Computed values

PBEsol run on Li2TiF6 (lithium hexafluorotitanate) (P-31m) finished: arithmetic mean of the Voigt and Reuss shear moduli = 39.23 GPa, VRH Young's modulus = 97.01 GPa, elastic constant C11 = 104.0 GPa, elastic constant C12 = 30.47 GPa
PET-OMat-S (machine-learned potential) run on SnGe5Se3Te3 (Cm) finished: arithmetic mean of the Voigt and Reuss shear moduli = 18.13 GPa, VRH Young's modulus = 45.73 GPa, isotropic Poisson ratio (VRH) = 0.261, longitudinal sound speed in the polycrystalline material = 3.152 km s⁻¹, aggregate shear-wave velocity VS = 1.792 km s⁻¹, Debye temperature from elastic wave velocities = 197.7 K
MACE-MPA-0 (machine-learned potential) run on AlBiO4 (Cmmm) finished: arithmetic mean of the Voigt and Reuss shear moduli = 90.26 GPa, VRH Young's modulus = 231.8 GPa, isotropic Poisson ratio (VRH) = 0.284, longitudinal sound speed in the polycrystalline material = 6.518 km s⁻¹, aggregate shear-wave velocity VS = 3.581 km s⁻¹, Debye temperature from elastic wave velocities = 522.1 K
EAM (force field) run on MgPdAu6 (I4/mmm) finished: arithmetic mean of the Voigt and Reuss shear moduli = 28.13 GPa, VRH Young's modulus = 79.29 GPa, elastic constant C11 = 162.8 GPa, elastic constant C12 = 135.9 GPa, elastic constant C13 = 136.4 GPa, elastic constant C33 = 166.8 GPa
EAM (force field) run on Fe4Pt5 (I4/mmm) finished: arithmetic mean of the Voigt and Reuss shear moduli = 61.60 GPa, VRH Young's modulus = 169.0 GPa, elastic constant C11 = 317.2 GPa, elastic constant C12 = 129.2 GPa, elastic constant C13 = 198.2 GPa, elastic constant C33 = 304.6 GPa
PET-MAD-S 1.6 (machine-learned potential) run on Ti3V2Al (Cmmm) (remark: doubtful: it relaxed to a cell whose proportions differ from the given one's by over 8%) finished: arithmetic mean of the Voigt and Reuss shear moduli = 39.09 GPa, VRH Young's modulus = 105.6 GPa, highest Γ-point phonon frequency of the simulation cell = 342.4 cm^-1, energy relative to the composition-weighted average of V5Al and Ti5Al in their Cmmm forms = 60.22 meV/atom, isotropic Poisson ratio (VRH) = 0.351, longitudinal sound speed in the polycrystalline material = 5.930 km s⁻¹
PET-OMat-S (machine-learned potential) run on CuInAl (Ima2) finished: arithmetic mean of the Voigt and Reuss shear moduli = 19.39 GPa, VRH Young's modulus = 53.48 GPa, isotropic Poisson ratio (VRH) = 0.379
MACE-MPA-0 (machine-learned potential) run on Rb8K4As3P (Imm2) finished: arithmetic mean of the Voigt and Reuss shear moduli = 7.28 GPa, VRH Young's modulus = 18.68 GPa, highest Γ-point phonon frequency of the simulation cell = 156.8 cm^-1, energy relative to the composition-weighted average of Rb2KAs and Rb2KP in their P63/mmc forms = 0.473 meV/atom, isotropic Poisson ratio (VRH) = 0.283, longitudinal sound speed in the polycrystalline material = 2.941 km s⁻¹
SevenNet-l3i5 (machine-learned potential) run on LaTiNi2Ge2 (P-3m1) finished: arithmetic mean of the Voigt and Reuss shear moduli = 35.05 GPa, VRH Young's modulus = 95.48 GPa, elastic constant C11 = 178.9 GPa, elastic constant C12 = 92.41 GPa, elastic constant C13 = 84.55 GPa, elastic constant C33 = 160.6 GPa
MACE-MPA-0 (machine-learned potential) run on Au3Al3SeS5 (Cm) finished: arithmetic mean of the Voigt and Reuss shear moduli = 27.24 GPa, VRH Young's modulus = 73.20 GPa, highest Γ-point phonon frequency of the simulation cell = 420.4 cm^-1, energy relative to the composition-weighted average of AuAlS2 and AuAlSe2 in their R-3m forms = 6.932 meV/atom, isotropic Poisson ratio (VRH) = 0.344, longitudinal sound speed in the polycrystalline material = 4.306 km s⁻¹
PET-OMat-S (machine-learned potential) run on Na3AgAu2C6 (C2/m) finished: arithmetic mean of the Voigt and Reuss shear moduli = 21.85 GPa, VRH Young's modulus = 56.55 GPa, highest Γ-point phonon frequency of the simulation cell = 1990 cm^-1, energy relative to the composition-weighted average of NaAgC2 and NaAuC2 in their P4/mmm forms = -1.309 meV/atom, isotropic Poisson ratio (VRH) = 0.294, longitudinal sound speed in the polycrystalline material = 3.995 km s⁻¹
MACE-MPA-0 (machine-learned potential) run on Ca2MgO3 (P-3m1) finished: arithmetic mean of the Voigt and Reuss shear moduli = 75.30 GPa, VRH Young's modulus = 185.4 GPa, elastic constant C11 = 209.7 GPa, elastic constant C12 = 73.32 GPa, elastic constant C13 = 55.81 GPa, elastic constant C33 = 244.5 GPa
PET-OMat-S (machine-learned potential) run on ScWO4 (Cmmm) (remark: doubtful: it relaxed to a cell whose proportions differ from the given one's by over 8%) finished: arithmetic mean of the Voigt and Reuss shear moduli = 85.73 GPa, VRH Young's modulus = 223.7 GPa, isotropic Poisson ratio (VRH) = 0.305, longitudinal sound speed in the polycrystalline material = 6.774 km s⁻¹, aggregate shear-wave velocity VS = 3.590 km s⁻¹, Debye temperature from elastic wave velocities = 519.2 K
r²SCAN run on CsRbScAgF6 (R3) finished: arithmetic mean of the Voigt and Reuss shear moduli = 15.40 GPa, VRH Young's modulus = 41.97 GPa, highest Γ-point phonon frequency of the simulation cell = 521.2 cm^-1, isotropic Poisson ratio (VRH) = 0.363, longitudinal sound speed in the polycrystalline material = 3.960 km s⁻¹, aggregate shear-wave velocity VS = 1.836 km s⁻¹
MEAM (force field) run on Co5Cu (P-6m2) finished: arithmetic mean of the Voigt and Reuss shear moduli = 79.78 GPa, VRH Young's modulus = 210.5 GPa, elastic constant C11 = 317.2 GPa, elastic constant C12 = 141.6 GPa, elastic constant C13 = 130.8 GPa, elastic constant C33 = 308.9 GPa
Stillinger-Weber (force field) run on ZnCdHg6Te8 (Pm) finished: arithmetic mean of the Voigt and Reuss shear moduli = 15.78 GPa, VRH Young's modulus = 42.26 GPa, highest Γ-point phonon frequency of the simulation cell = 248.6 cm^-1, energy relative to the composition-weighted average of CdHg3Te4 and ZnHg3Te4 in their Pmn21 forms = 1.337 meV/atom, isotropic Poisson ratio (VRH) = 0.339, longitudinal sound speed in the polycrystalline material = 2.927 km s⁻¹